Simulation summary

According to hybrid DFT (HSE06), a neutral Ti monovacancy (V_Ti) (4-fold site) in N3Ti4 [Cmmm] (in the nitrogen-rich limit, using a cell of 28 atoms) (remark: doubtful: it includes the strain energy of another functional's geometry) has a defect formation enthalpy ΔH_f of 0.04 eV.

At the hybrid DFT (HSE06) level, a neutral In monovacancy (V_In) (9-fold site) in AgIn5Y3 [P31m] (27-atom supercell, elemental reference states) (remark: doubtful: it includes the strain energy of another functional's geometry) shows a defect formation enthalpy ΔH_f of 1.24 eV.

According to DFT (PBEsol), a neutral B vacancy (site 1 of 3) in Ti3WMo2B4 [Amm2] (30-atom cell, from the pure elements) has a defect formation enthalpy ΔH_f of 2.89 eV.

According to TM, a neutral O vacancy (site 2 of 2) in Sc2PbHfO6 [R3] (40-atom cell, from the pure elements) (remark: doubtful: it includes the strain energy of another functional's geometry) has a defect formation enthalpy ΔH_f of 6.21 eV.